DFT results

The (01-18) facet of ordered Hf0.25Zr0.75N in R-3m, No. 166 (slab: large) was studied in RPBE, where its DFT (RPBE) adsorption energy for H* equals -0.34 eV. Within RPBE, Hf5Ir3 in P63/mcm, No. 193 is found to have a DFT (RPBE) adsorption energy for H* of -0.767 eV. The (0001) facet of BaPb3Bi in R3m, No. 160 was studied in RPBE, where its DFT (RPBE) adsorption energy for H* equals 0.02 eV. The (0001) facet of CoRu3 in P63/mmc, No. 194 was studied in RPBE, where its DFT (RPBE) adsorption energy for H* equals -0.503 eV. Within RPBE, the (001) facet of Zr2TaSi2 in P4/mbm, No. 127 (slab: large) is found to have a DFT (RPBE) adsorption energy for H* of -1.01 eV, a ΔE_ads(OH) at the RPBE level of -2.297 eV and a ΔE_H* − ΔE_OH* from RPBE of 1.28 eV. The (105) facet of NbNi4 in Imma, No. 74 was studied in RPBE, where its DFT (RPBE) adsorption energy for H* equals -0.55 eV, its DFT (RPBE) adsorption energy for S* equals -2.45 eV and its difference in energy of adsorption (H minus S) at the GGA-RPBE level equals 1.90 eV. Within RPBE, the (110) surface of La3GaO6 in Cmc21 is found to have a DFT (RPBE) adsorption energy for H* of 0.87 eV. Within RPBE, the (001) facet of TmMg7 in I4/mmm, No. 139 is found to have a DFT (RPBE) adsorption energy for H* of -0.08 eV.